Within DFT-r2SCAN, rhombohedral KNbO₃ is found to have a high-frequency dielectric constant ε∞ (r2SCAN) of 4.88. In experiments on KNbO3 (Amm2), the electronic permittivity is 4.5 (single crystal, at 1060 nm, square of refractive index at 1.06 um).